bare TiN(100) versus amorphous SiO2 with 4.1 OH per nm², initial uptake of tricarbonyl(trimethylenemethane)ruthenium after the inhibitor butanal (100 Pa; a layer with a one-molecule gap in each cell wherever it stays), precursor at 10 Pa; transition-state theory on r2SCAN+rVV10 (no better than guessing on published processes) (remark: this method missed its lab check on sticking probabilities; first steps on ideal surfaces, not a film's selectivity; one patch of a glass that a learned potential made; the limits are for a further step that takes 1 s or no time; the reference surface relaxed to a lower form; the slab has a lower form; this approach missed its lab check on selectivity; uptake on TiN(100) is rough); lower limit of log10(uptake rate on TiN(100) / uptake rate on SiO<sub>2</sub>) at 250 °C -16.3; lower limit of log10(uptake rate on TiN(100) / uptake rate on SiO<sub>2</sub>) at 350 °C -13.8; upper end of the estimated range of log10 of the TiN(100)-to-SiO<sub>2</sub> uptake rate ratio at 250 °C -14.8; upper end of the estimated range of log10 of the TiN(100)-to-SiO<sub>2</sub> uptake rate ratio at 350 °C -10.5